r2SCAN+rVV10 predicts that the ligand transfer F* + MoO2Cl2 → Cl* + MoO2FCl, which hands Cl to a top Zn atom (originally bonded to 4 F and 1 O) on fluorinated ZnO(101̄0) in the wurtzite structure, 11.9×10¹⁴ F/cm² (1.34 nm² cell) (remark: other bonds change too; the surface is metastable, as it has a lower form) has a Bader charge of the reacting Zn atom at the transition state of 1.38 e, a Bader charge of the reacting F atom at the transition state of -0.76 e, a Bader charge of the reacting Mo atom at the transition state of 2.60 e and a Bader charge of the reacting Cl atom at the transition state of -0.61 e.